First-principles data

## orthorhombic Si2N2O (Cmc21), N–H complex (N_O–H_i), charge +1, spin 1/2, about Cs symmetry, nucleus: N with 3 Si at 1.70 to 1.74 Å, 2.7 Å from the atom with the most spin, mean of 2 alike
hybrid DFT (HSE06) results
a_iso(¹⁴N): 8.25 MHz
¹⁴N dipolar HFCC A_dip (A∥ = A_iso + 2A_dip): 6.84 MHz
¹⁴N nuclear quadrupole coupling constant: -1.39 MHz
nuclear quadrupole coupling asymmetry η: 0.08
Voronoi spin population of the atom: 0.123 electrons
local s-channel spin population (PAW-sphere projection): 0.005 electrons

## beta-Si3N4 (P63/m), vacancy of N, charge -2, spin 1/2, on the N site with 3 Si at a mean 1.74 Å, about Cs symmetry, nucleus: N with 3 Si at 1.71 to 1.81 Å, 3.79 Å from the atom with the most spin, mean of 2 alike
hybrid DFT (HSE06) results
a_iso(¹⁴N): 3.83 MHz
¹⁴N dipolar HFCC A_dip (A∥ = A_iso + 2A_dip): 0.45 MHz
¹⁴N nuclear quadrupole coupling constant: -2.37 MHz
nuclear quadrupole coupling asymmetry η: 0.21
Voronoi spin population of the atom: 0.014 electrons
local s-channel spin population (PAW-sphere projection): 0.001 electrons

## wurtzite AlN, substitutional Cl on the N site (Cl_N), charge +1, spin 1/2, about Cs symmetry, nucleus: N with 4 Al at 1.85 to 1.90 Å, 3.21 Å from the atom with the most spin
PBEsol on HSE06 geometries results
a_iso(¹⁴N): 30.6 MHz
¹⁴N dipolar HFCC A_dip (A∥ = A_iso + 2A_dip): 1.91 MHz
¹⁴N nuclear quadrupole coupling constant: -0.09 MHz
Voronoi spin population of the atom: 0.055 electrons

## hexagonal GaN, O–F complex (O_N–F_i), charge +1, spin 1/2, about C1 symmetry, nucleus: N with 4 Ga at 1.93 to 1.96 Å, 2.77 Å from the atom with the most spin
DD-PBE0 on HSE06 geometries results
remark: this charge is never the stable one
a_iso(¹⁴N): 12.0 MHz
¹⁴N dipolar HFCC A_dip (A∥ = A_iso + 2A_dip): 4.13 MHz
¹⁴N nuclear quadrupole coupling constant: 0.21 MHz
Voronoi spin population of the atom: 0.075 electrons

## 3C-SiC (F-43m), N on C's site next to a vacancy of Si, 3C polytype, charge 0, spin 3/2, about C3v symmetry, nucleus: N with 3 Si at 1.78 Å, part of the defect, 3.45 Å from the atom with the most spin
hybrid DFT (HSE06) results
remark: a state with opposed spins is lower; not HSE06's ground state
a_iso(¹⁴N): 3.30 MHz
¹⁴N dipolar HFCC A_dip (A∥ = A_iso + 2A_dip): 0.93 MHz
¹⁴N nuclear quadrupole coupling constant: -2.25 MHz
nuclear quadrupole coupling asymmetry η: 0.00
Voronoi spin population of the atom: 0.057 electrons
local s-channel spin population (PAW-sphere projection): 0.004 electrons